{"formula": "Al2Si2O7", "sg": "C2/m", "xc": "AM05", "electron effective mass [m0]": 0.42}